{"compound": "ordered PtSe0.5S0.5", "space_group": "P4/mmm, tetragonal", "method": "DFT (LDA)", "remark": "doubtful: it includes the strain energy of another functional's geometry", "mixing enthalpy with respect to Fm-3m PtS and Fm-3m PtSe [meV/atom]": 36.56}
{"compound": "ordered PtSe0.75S0.25", "space_group": "Pm-3m, cubic", "method": "DFT (LDA)", "remark": "doubtful: it includes the strain energy of another functional's geometry", "mixing enthalpy with respect to Fm-3m PtS and Fm-3m PtSe [meV/atom]": 25.82}